PBEsol ΔSCF on r2SCAN+rVV10 geometries run on clean (0001) surface of β-Si3N4, surface Si atom (bonded to 3 N, and to Cl of the adsorbate; 0.3 Å below the adsorbate-free surface's top heavy atom; one of 3 alike) beside reacted Si2Cl6 (split into Cl4Si2 (on N and Si) and 2 × Cl (on Si)), adsorbate coverage of 0.67 per nm² (remark: its lab check passed, but had no case like this; the surface is metastable, as it has a lower form; other products may be lower) finished: Si 2p3/2 BE (vs. E_vac of the adsorbate-free surface, one-point calibration to experiment) = 106.93 eV, Si 2p3/2 relative binding energy (substrate line set to zero) = 0.20 eV
HSE06 ΔSCF on r2SCAN+rVV10 geometries run on clean Si0.5Ge0.5(100)-p(2×2) with buckled dimers, surface Si atom (bonded to Si and 2 Ge, and to O of the adsorbate; 4.2 Å below the adsorbate-free surface's top heavy atom) beside reacted RuO4 (split into ORu (on Ge and Si), 2 × O (on Ge and Si) and O (on Si)), adsorbate coverage of 0.82 per nm² (remark: its lab check passed, but had no case like this; one random arrangement of the alloy; other products may be lower) finished: Si 2p3/2 BE (vs. E_vac of the adsorbate-free surface, one-point calibration to experiment) = 105.05 eV, Si 2p3/2 relative binding energy (substrate line set to zero) = 0.83 eV